DFT results

Q: What does DFT (r2SCAN) give for V3TiO8 (P2/m, #10) (at 10 GPa)?
A: The largest O–ligand distance in the first coordination shell is 1.964 Å and the relative volume change is -3.756 %.

Q: What does DFT (LDA) give for In2Cd3GeO8 (Cm, #8) (-2% uniaxial strain along [100])?
A: The largest O–ligand distance in the first coordination shell is 2.215 Å and the average strain perpendicular to the loading direction is 0.804 %.